Calculated properties

formula; symmetry; case; theory; calculated smallest direct gap [eV]
trigonal MoW3S2Se6; P3m1; uniaxial [1-100] strain of -2%; rev-vdW-DF2; 0.955